- the reactant complex of the gas-phase ligand exchange TaH3Br2 + AlH3 → TaH4Br + AlH2Br, singlet: ωB97X-D3(BJ) entropy change from the isolated reactants at 298 K and 1 bar -156.2 J/(mol K), Ta–Al bond length (additional bond between the reactants) 2.77 angstrom, Ta-Al Mayer bond order (extra bond between the reactants) 0.49, H–Al bond length (additional bond between the reactants) 1.73 angstrom, H-Al Mayer bond order (extra bond between the reactants) 0.39, net charge of the first reactant fragment from Hirshfeld population analysis 0.03 e
- initial complex formed between MoBr₄ and SiH₂ in the gas phase en route to the insertion product Mo(SiH₂Br)Br₃, triplet state: ωB97X-D3(BJ) entropy change from the isolated reactants at 298 K and 1 bar -140.9 J/(mol K), Mo–H bond length (additional bond between the reactants) 1.90 angstrom, Mo-H Mayer bond order (extra bond between the reactants) 0.36, net charge of the first reactant fragment from Hirshfeld population analysis 0.08 e, net spin population on the first reactant fragment 1.96
- the reactant complex of the gas-phase insertion SiHCl3 + GeH2 → GeH2ClSiHCl2, singlet: ωB97X-D3(BJ) entropy change from the isolated reactants at 298 K and 1 bar -130.5 J/(mol K), net charge of the first reactant fragment from Hirshfeld population analysis 0.13 e
- an intermediate of the gas-phase ligand exchange MoOF4 + BCl3 → MoOClF3 + BCl2F, singlet, with both the old and the new bonds: ωB97X-D3(BJ) entropy change from the isolated reactants at 298 K and 1 bar -162.5 J/(mol K), net charge of the first reactant fragment from Hirshfeld population analysis 0.19 e
- the product complex of the gas-phase ligand exchange AlF3 + Ga(CH3)3 → Al(CH3)F2 + Ga(CH3)2F, singlet: ωB97X-D3(BJ) entropy change from the isolated reactants at 298 K and 1 bar -161.3 J/(mol K), F–Ga bond length (additional bond between the reactants) 2.01 angstrom, F-Ga Mayer bond order (extra bond between the reactants) 0.39, net charge of the first reactant fragment from Hirshfeld population analysis -0.18 e
- product-side complex on the gas-phase ligand-exchange pathway from Co(CH₂CHCH₂)(CO)₃ + SiCl₄ to CoCl(CO)₃ + SiCl₃CH₂CHCH₂, in the singlet electronic state: ωB97X-D3(BJ) (ωB97X-V for some structures) entropy change from the isolated reactants at 298 K and 1 bar -155.8 J/(mol K)
- the product complex of the gas-phase protolysis InCp + HBr → InBr + CpH, singlet: ωB97X-D3(BJ) entropy change from the isolated reactants at 298 K and 1 bar -112.1 J/(mol K), net charge of the first reactant fragment from Hirshfeld population analysis 0.30 e
- reactant complex of the gas-phase abstraction Pt(MeCp)(CH3)3 + H → Pt(cyclo[C(CH2)CHCHCHCH])(CH3)3 + H2, S = 1/2: ωB97X-D3(BJ) entropy change from the isolated reactants at 298 K and 1 bar -47.1 J/(mol K)
- reactant complex of the gas-phase abstraction Ni(tmeda)Cl2 + O → Ni(CH3N(CH2)CH2CH2N(CH3)CH3)Cl2 + OH, triplet; tmeda: tetramethylethylenediamine: ωB97X-D3(BJ) (remark: spin-contaminated) entropy change from the isolated reactants at 298 K and 1 bar -150.0 J/(mol K), Ni–O bond length (additional bond between the reactants) 1.73 angstrom, Ni-O Mayer bond order (extra bond between the reactants) 1.06, net charge of the first reactant fragment from Hirshfeld population analysis 0.21 e, net spin population on the first reactant fragment 1.08
- the reactant complex of the gas-phase reaction Si(OCH3)3(CH2CH2CH3) + cyclo[NHSiH2NHSiH2] → Si(OCH3)2(CH2CH2CH3)(NHSiH2NHSiH2OCH3), singlet; second reactant: a molecular model of a silazane ring of two Si; surface modeled: silicon nitride: ωB97X-D3(BJ) (remark: a structure keeps a stray imaginary mode) entropy change from the isolated reactants at 298 K and 1 bar -155.6 J/(mol K)
- reactant-complex minimum on the gas-phase potential energy surface for the protolysis IrF₆ + (CH₃)₂NNH₂ → Ir(CH₃N(CH₃)NH)F₅ + HF, quartet electronic state: ωB97X-D3(BJ) entropy change from the isolated reactants at 298 K and 1 bar -124.2 J/(mol K), net charge of the first reactant fragment from Hirshfeld population analysis -0.71 e, net spin population on the first reactant fragment 2.02
- product complex (PC) for the abstraction WF₆(g) + GeH₃(g) → WF₅(g) + GeH₃F(g), S = 1/2: ωB97X-D3(BJ) entropy change from the isolated reactants at 298 K and 1 bar -115.7 J/(mol K), net charge of the first reactant fragment from Hirshfeld population analysis -0.38 e, net spin population on the first reactant fragment 1.00
- product complex of the gas-phase protolysis Rh(C2H4)2Cp + CH3SH → Rh(C2H4)2(CH3S) + CpH, in the singlet electronic state: ωB97X-D3(BJ) entropy change from the isolated reactants at 298 K and 1 bar -191.8 J/(mol K), net charge of the first reactant fragment from Hirshfeld population analysis 0.25 e
- encounter complex in the gas-phase protolytic reaction of NbClF₄ with HCl yielding NbCl₂F₃ and HF, in the singlet electronic state: ωB97X-D3(BJ) entropy change from the isolated reactants at 298 K and 1 bar -121.3 J/(mol K), net charge of the first reactant fragment from Hirshfeld population analysis -0.18 e
- intermediate of the gas-phase ligand exchange Sc(N(CH3)2)3 + Al(CH3)3 → Sc(N(CH3)2)2(CH3) + Al(N(CH3)2)(CH3)2, S = 0, new bonds formed and old bonds not yet broken: ωB97X-D3(BJ) entropy change from the isolated reactants at 298 K and 1 bar -207.8 J/(mol K), net charge of the first reactant fragment from Hirshfeld population analysis 0.09 e
- product complex of the gas-phase abstraction Pt(acac)2 + O → Pt(CH3C(O)CHC(CH2)O)(acac) + OH, triplet; acac: acetylacetonate: ωB97X-D3(BJ) entropy change from the isolated reactants at 298 K and 1 bar -104.8 J/(mol K), Pt–O bond length (additional bond between the reactants) 1.94 angstrom, Pt-O Mayer bond order (extra bond between the reactants) 0.98, net charge of the first reactant fragment from Hirshfeld population analysis 0.40 e, net spin population on the first reactant fragment 1.93